First-principles data

When Ag2RhGa (P4/mmm) is calculated with r²SCAN, the NN Ag–Ag separation is 2.68 Å and the nearest-neighbour Rh–Ga distance is 2.68 Å. We ran r²SCAN on Sc$_2$CrC$_2$ (C2/m, no. 12) and found that its nearest-neighbour Cr–C distance is 1.85 Å and its nearest-neighbour Sc–C distance is 2.22 Å. We ran r²SCAN+U on Na$_2$AgPuI$_6$ (R3, no. 146) and found that its nearest-neighbour Ag–I distance is 3.01 Å, its nearest-neighbour Pu–I distance is 3.11 Å and its nearest-neighbour Na–I distance is 3.15 Å. When CaMg$_3$Ir (P2$_1$/m, no. 11) is calculated with r²SCAN, the nearest-neighbour Mg–Ir distance is 2.61 Å and the nearest-neighbour Ca–Ir distance is 2.95 Å. When C30H26F8S2 (P-1) is calculated with r²SCAN+rVV10, the nearest-neighbour C–H distance is 1.08 Å, the nearest-neighbour C–F distance is 1.33 Å, the NN C–C separation is 1.38 Å and the nearest-neighbour C–S distance is 1.72 Å. We ran r²SCAN on LaCo$_6$Ge$_4$ (P$\bar{6}$m2, no. 187) and found that its nearest-neighbour Co–Ge distance is 2.40 Å and its nearest-neighbour La–Ge distance is 3.01 Å. When Na$_3$NdEr$_2$S$_6$ (C2/m, no. 12) is calculated with r²SCAN, the nearest-neighbour Er–S distance is 2.73 Å, the nearest-neighbour Nd–S distance is 2.83 Å and the nearest-neighbour Na–S distance is 2.86 Å. When BaBr6LaTl (P-31c, No. 163) is calculated with r²SCAN+rVV10, the nearest-neighbour La–Br distance is 2.94 Å, the nearest-neighbour Ba–Br distance is 3.21 Å and the nearest-neighbour Tl–Br distance is 3.30 Å. We ran r²SCAN on Zr$_3$CoSi$_2$ (Pnma, no. 62) and found that its nearest-neighbour Co–Si distance is 2.31 Å, its nearest-neighbour Zr–Co distance is 2.59 Å and its nearest-neighbour Zr–Si distance is 2.76 Å. We ran r²SCAN+rVV10 on Sr$_2$Zn$_2$Bi$_3$ (C2/m, no. 12) and found that its nearest-neighbour Zn–Bi distance is 2.78 Å and its nearest-neighbour Sr–Bi distance is 3.32 Å. When Rh5InGa4 (P4/mmm) is calculated with r²SCAN, the nearest-neighbour Rh–Ga distance is 2.55 Å and the nearest-neighbour Rh–In distance is 2.84 Å. When FrPdH$_2$ (Cmcm, no. 63) is calculated with r²SCAN, the nearest-neighbour Pd–H distance is 1.74 Å and the nearest-neighbour Fr–H distance is 3.23 Å. We ran r²SCAN on CaMg$_3$Ga$_2$ (Immm, no. 71) and found that its NN Ga–Ga separation is 2.48 Å, its nearest-neighbour Mg–Ga distance is 2.73 Å and its nearest-neighbour Ca–Ga distance is 3.16 Å. We ran r²SCAN+rVV10 on KTl$_2$BSe$_3$ (P2$_1$/m, no. 11) and found that its nearest-neighbour B–Se distance is 1.95 Å, its nearest-neighbour Tl–Se distance is 3.14 Å and its nearest-neighbour K–B distance is 3.17 Å. We ran r²SCAN+rVV10 on Tl$_3$YSb$_2$Se$_6$ (C2/m, no. 12) and found that its nearest-neighbour Sb–Se distance is 2.87 Å, its nearest-neighbour Y–Se distance is 2.87 Å and its nearest-neighbour Tl–Se distance is 3.25 Å. We ran r²SCAN on K$_3$LiSi$_4$ (Pnma, no. 62) and found that its NN Si–Si separation is 2.36 Å, its nearest-neighbour Li–Si distance is 2.57 Å and its nearest-neighbour K–Si distance is 3.39 Å.